Simulation summary

When RbRhS2 in R-3m is calculated with r²SCAN (remark: without LO-TO splitting), the maximum zone-center phonon frequency (no LO-TO splitting) is 325 cm⁻¹.
When monoclinic Cs4AuLiAs2 (cesium gold lithium arsenide) in C2/m is calculated with r²SCAN (remark: without LO-TO splitting), the maximum zone-center phonon frequency (no LO-TO splitting) is 453 cm⁻¹.